Calculated properties

1. Cu2Al2S3Se (No. 5): PET-MAD-S 1.6+D3(BJ) (machine-learned potential) lowest zone-center optical phonon frequency (negative if imaginary) 63.80 cm-1
2. potassium cadmium chloride (KCdCl3) (No. 221): PW91 ν (Hill average) 0.322, longitudinal acoustic velocity (polycrystalline average) 4.022 km s⁻¹, transverse acoustic velocity vT in polycrystalline form 2.063 km s⁻¹, Debye temperature from elastic constants 223.9 K